When the (001) facet of Bi₂SO₆ [C2/c] (15.6 Å thick) is calculated with HSE06 hybrid DFT, the calculated band gap is 4.45 eV.
We ran vdW-DF3-opt1 on the (101) surface of Ti4Ru5Sn [P4/mmm] (9.0 Å film) and found that its calculated band gap is 0.00 eV.
We ran HSEsol on TiMnCoSn [F-43m] and found that its calculated band gap is 0.93 eV.
We ran HSEsol on La₃Y₅Bi₄As₂Te₂ [Cm] and found that its calculated band gap is 0.00 eV.